{"formula": "Cs2MgP2S6", "sg": "P21/c", "case": "Cl substituting for S", "xc": "the study of a defect in HSE06 (with r²SCAN+rVV10's lattice and size correction)", "HSE06 donor transition level of the dopant below the conduction-band minimum [eV]": 2.45, "defect acceptor charge transition level (CTL) relative to E_V from the HSE06 hybrid functional [eV]": 1.79, "distance of the deepest charge transition level from the closer band edge, calculated with HSE06 [eV]": 1.79}
{"formula": "MgSn(BO3)2", "sg": "R-3", "case": "F on O's site", "xc": "the study of a defect in HSE06 (on r²SCAN's structures)", "HSE06 donor transition level of the dopant below the conduction-band minimum [eV]": 1.24, "defect acceptor charge transition level (CTL) relative to E_V from the HSE06 hybrid functional [eV]": 4.61, "distance of the deepest charge transition level from the closer band edge, calculated with HSE06 [eV]": 1.24}
{"formula": "GeNdO6Sb", "sg": "P312", "case": "F substituting for O", "xc": "the study of a defect in HSE06 (on r²SCAN's structures)", "remark": "4f levels left out", "HSE06 donor transition level of the dopant below the conduction-band minimum [eV]": 1.11, "defect acceptor charge transition level (CTL) relative to E_V from the HSE06 hybrid functional [eV]": 4.38, "distance of the deepest charge transition level from the closer band edge, calculated with HSE06 [eV]": 1.11}
{"formula": "sodium metaborate", "sg": "R-3c", "case": "F substituting for O", "xc": "the study of a defect in HSE06 (on r²SCAN's structures)", "HSE06 donor transition level of the dopant below the conduction-band minimum [eV]": 1.51, "defect acceptor charge transition level (CTL) relative to E_V from the HSE06 hybrid functional [eV]": 4.53, "distance of the deepest charge transition level from the closer band edge, calculated with HSE06 [eV]": 1.51}